Simulation summary

HSE06 on r2SCAN+rVV10 geometries gives an unsupported 3-cation-layer (001) slab cleaved from ferroelectric o-HfO₂ (Pca21) (polar axis c, with 1 × (F⁻ added on the positive face and O replaced by F on the negative face) per 26 Å² cell) (remark: not checked against measurements; the k-mesh can miss a band edge) an IE (positive polar face) of 6.83 eV, an ionization energy of the negative polar surface of 8.25 eV, an E_vac − E_CBM at the positive polar face of 2.08 eV, an electron affinity of the negative polar surface of 3.49 eV and a computed bandgap (counting any surface states) of 4.75 eV.